Ga1 O1 (Imm2), (110) face, 11.5-Å-thick slab / HSEsol (remark: doubtful) / work function Φ 5.18 eV
Ag1 Se5 Sn4 (I4/m), (110) face, 19.6-Å-thick slab / DFT (PBEsol) / work function Φ 4.53 eV
Ag1 Al4 Ge2 Y1 (R-3m), (11-20) face, 10.5-Å-thick slab / DFT (LDA) / work function Φ 4.39 eV
Se6 Ti1 V2, iron-for-vanadium substitution in a sheet, site fraction 1/6 / TM (remark: doubtful) / work function Φ 5.09 eV
Pt1 Ru1 W2 (I4/mmm), (100) face, 7.8-Å-thick slab / DFT (LDA) / work function Φ 4.72 eV
Ca1 Ge2 Ir1 Mn1 (I-4m2), (100) face, 8.0-Å-thick slab / DFT (r2SCAN) / work function Φ 3.74 eV
Co2PtNiCu4 (P3m1), (11-20) surface, 3.8 Å film / r2SCAN+rVV10 / work function Φ 4.61 eV
Fe4 Hf5 Ta1 (P4/mmm), (110) face, 8.8-Å-thick slab / hybrid DFT (HSE06) / work function Φ 4.31 eV
MgScHfFe (P4mm), (110) surface, 8.6 Å film / hybrid DFT (HSE06) / work function Φ 3.81 eV
HfCuSi2 (P4/nmm), (100) surface, 9.1 Å film / DFT (LDA) / work function Φ 4.71 eV
Nb1 P2 (C2/m), (110) face, 12.0-Å-thick slab / hybrid DFT (HSE06) / work function Φ 5.26 eV
BaPdAg2In4 (R-3m), (10-10) surface, 5.4 Å film / HSEsol (remark: doubtful) / work function Φ 3.64 eV